K₂CdGeSe₄ (100) (I-42m, tetragonal), 11.9 Å thick layer; HISS; computed smallest direct gap 3.335 eV